With r²SCAN's bands fitted to HSE06's (with spin-orbit coupling), we obtain for spinel AgIn5S8 an E_CBM − E_VBM of the bands used (HSE06+SOC) of 0.95 eV.

With r²SCAN's bands fitted to HSE06's (with spin-orbit coupling), we obtain for Li2CdO2 (space group P-3m1) an E_CBM − E_VBM of the bands used (HSE06+SOC) of 3.63 eV.

With r²SCAN's bands fitted to HSE06's (with spin-orbit coupling), we obtain for As2Se2S (space group C2/m) an E_CBM − E_VBM of the bands used (HSE06+SOC) of 1.08 eV.

Calculations on wurtzite-derived Mg2SbN3 (space group Cmc21) with r²SCAN's bands fitted to HSE06's (with spin-orbit coupling) yield an E_CBM − E_VBM of the bands used (HSE06+SOC) of 2.73 eV.

Calculations on LiCaAs (space group Pnma) with r²SCAN's bands fitted to HSE06's (with spin-orbit coupling) yield an E_CBM − E_VBM of the bands used (HSE06+SOC) of 1.75 eV.

With r²SCAN's bands fitted to HSE06's (with spin-orbit coupling), we obtain for CdGaPS (space group R3m) an E_CBM − E_VBM of the bands used (HSE06+SOC) of 2.30 eV.

With r²SCAN's bands fitted to HSE06's (with spin-orbit coupling), we obtain for Mg2ZnTe3 (space group Cc) an E_CBM − E_VBM of the bands used (HSE06+SOC) of 2.57 eV.

With r²SCAN's bands fitted to HSE06's (with spin-orbit coupling), we obtain for CuZn2AlTe4 (space group I-42m) an E_CBM − E_VBM of the bands used (HSE06+SOC) of 2.19 eV.

With r²SCAN's bands fitted to HSE06's (with spin-orbit coupling), we obtain for Sr2CaP2 (space group Cmc2_1) an E_CBM − E_VBM of the bands used (HSE06+SOC) of 2.10 eV.

With r²SCAN's bands fitted to HSE06's (with spin-orbit coupling), we obtain for Mg4TeSe3 (space group Pmn2_1) (temperature: 900, bands: hse06, carriers: electrons, doping: 19) an E_CBM − E_VBM of the bands used (HSE06+SOC) of 3.31 eV.

With r²SCAN's bands fitted to HSE06's (with spin-orbit coupling), we obtain for CaMgGe2O6 (space group C2/c) an E_CBM − E_VBM of the bands used (HSE06+SOC) of 5.17 eV.

Calculations on K4ZnF6 (space group R-3c) with r²SCAN's bands fitted to HSE06's (with spin-orbit coupling) yield an E_CBM − E_VBM of the bands used (HSE06+SOC) of 7.29 eV.